compound; symmetry; case; method; remark; formation energy [eV]
Ca2InGaN2; P4mm; neutral hydrogen interstitial defect (H(i)), 24-site supercell, all Δμ = 0 relative to the elemental phases; GGA-PBEsol; -; -0.42
Sr3FeN3; P63/m; neutral lithium interstitial defect (Li(i)), 28-site supercell, all Δμ = 0 relative to the elemental phases; SevenNet-0 (machine-learned potential); -; 0.98
Ca4GaSb; P4/mmm; neutral antisite gallium on the antimony sublattice (GaSb), 24-site supercell, all Δμ = 0 relative to the elemental phases; PBEsol+D3(BJ); doubtful: it includes the strain energy of another functional's geometry; 2.28
Sc5Sn2Sb; I4/mcm; neutral hydrogen interstitial defect (H(i)), 32-site supercell, all Δμ = 0 relative to the elemental phases; PET-OMat-S (machine-learned potential); -; -1.00